DFT results

MnFeP2O8 in Pmc2_1 by r2SCAN+U -> V/N 11.4 A^3/atom
ZrInKS4 in P2_1/m by PBE -> magnetic moment 0.00 μ_B/atom
LiMn2Ge in F-43m by r2SCAN -> largest atom-resolved magnetic moment 3.90 μ_B, magnetisation μ_0M 0.21 T, magnitude of the spin polarization at the Fermi level 90 %
NbGdB4 in P6/mmm by r2SCAN -> formation energy from the elements -0.75 eV atom⁻¹
PdMnN in P4/mmm by r2SCAN -> formation energy from the elements -0.36 eV atom⁻¹
Au3Pt2K in P6/mmm by r2SCAN -> V/N 20.6 A^3/atom
Ni9O8F2 in R-3m by r2SCAN+U -> magnetisation μ_0M 0.00 T
Fe2Ca7O9 in Cm by r2SCAN+U -> density 3.84 g/cm3, energy above the convex hull of competing phases 40 meV/atom